Calculated properties

Al grain-boundary diffusion in fcc Cu along the Σ5 (310)[001] symmetric tilt boundary by RPBE (remark: the same calculation in r2SCAN missed its lab check; may depend on the cell's width) → activation energy for diffusion along [1-30] (including any defect formation energy) 0.96 eV, minimum activation energy over directions, referenced to bulk diffusion -0.93 eV, minimum Q_gb plus segregation energy, relative to lattice diffusion -1.03 eV